DFT results

Formula & Case & Functional & Remark & Result \\
\hline
bare monoclinic HfO2(-111) & reaction SiMe3(NMe2) → SiMe3* + NMe2* (dissociative adsorption), 1.31 nm² cell & r²SCAN+rVV10 & - & Bader atomic charge Q(Hf) of the reacting atom in the transition-state structure 2.71 e; Bader atomic charge Q(O) of the reacting atom in the transition-state structure -1.47 e; Bader atomic charge Q(Si) of the reacting atom in the transition-state structure 3.00 e; Bader atomic charge Q(N) of the reacting atom in the transition-state structure -1.31 e \\
bare Ru(0001) & reaction HfCl4 → HfCl3* + Cl* at a full inhibitor layer of aniline (bound by aniline → C6H6N* + ½ H2; 1.9 per nm²), 1.57 nm² cell & r²SCAN+rVV10 & - & Bader atomic charge of the Hf atom taking part in the reaction, at the transition state 2.18 e; Bader atomic charge of the Cl atom taking part in the reaction, at the transition state -0.59 e \\
α-cristobalite SiO2(101) with 4.9 single silanols per nm² & etch step (*O)3HfF + HF(g) → (*O)2HfF2···*OH (HF adding across the Hf-O back bond; Hf in place of the reacting Si atom), 1.63 nm² cell & r²SCAN+rVV10 & charges from the smooth valence density & atoms-in-molecules charge on the reacting hafnium atom in the transition structure 2.67 e; atoms-in-molecules charge on the reacting oxygen atom in the transition structure -1.47 e; atoms-in-molecules charge on the reacting fluorine atom in the transition structure -0.76 e; atoms-in-molecules charge on the reacting hydrogen atom in the transition structure 0.73 e \\
NH$_2$/NH-terminated β-Si$_3$N$_4$(0001) (6.0 NH$_2$/nm², 6.0 NH/nm²) & etch step (*N)2(*NH)Hf(NH2) + HF(g) + H2O(g) → (*N)2(*NH)HfF + H2O(g) + NH3(g) (HF replacing NH2, with H2O as the proton's relay; Hf in place of the reacting Si atom; the site also has a dative bond to *NH), A$_{cell}$ = 1.50 nm² & r²SCAN+rVV10 & the saddle covers only a later part of the step; the saddle may be that of another motion; charges from the smooth valence density & atoms-in-molecules charge on the reacting hafnium atom in the transition structure 2.46 e; atoms-in-molecules charge on the reacting nitrogen atom in the transition structure -1.28 e; atoms-in-molecules charge on the reacting fluorine atom in the transition structure -0.78 e; atoms-in-molecules charge on the reacting oxygen atom in the transition structure -1.35 e \\
HfF$_4$(100) slab & ligand transfer F* + SOCl2 → Cl* + SOFCl, which hands Cl to a top Hf atom (originally bonded to 6 F), 1.52 nm² slab cell & r²SCAN+rVV10 & - & q$_{TS}$(Hf) of the reacting atom (Bader) 2.87 e; q$_{TS}$(F) of the reacting atom (Bader) -0.69 e; q$_{TS}$(S) of the reacting atom (Bader) 1.97 e; q$_{TS}$(Cl) of the reacting atom (Bader) -0.60 e \\
pristine Cu(111) & reaction HfCp(NMe2)3 → Hf(C5H5)(NMe2)2* + NMe2* (HfCp(NMe2)3 = (cyclopentadienyl)tris(dimethylamido)hafnium) at a full inhibitor layer of ethanol (bound by EtOH → C2H5O* + ½ H2; 4.7 per nm²), less one molecule per cell,, in-plane cell area 1.48 nm² & r²SCAN+rVV10 & an unconfirmed saddle; includes a rearrangement of the surface; the inhibitors move aside, over an unknown barrier & Bader atomic charge of the Hf atom taking part in the reaction, at the transition state 2.43 e; Bader atomic charge of the N atom taking part in the reaction, at the transition state -1.07 e \\